DFT results

crystal; symmetry; method; result
Ba2SrO3; P-3m1; r2SCAN shifted to the HSE06 gap; "refractive index at long wavelengths 1.90; electronic permittivity 3.60; refractive index at 589 nm 1.94; birefringence at long wavelengths 0.001; birefringence at 589 nm 0.002; Abbe number 29"
IrGeP; Pmn2₁, No. 31; DFT-r2SCAN; "electron density of states mass 1.7 m_e; effective density of conduction states at 300 K 5.8e+19 per cm³; distance to the next conduction band 0.50 eV; hole mass 0.21 m_e; hole density of states mass 0.41 m_e; effective density of valence states at 300 K 6.5e+18 per cm³"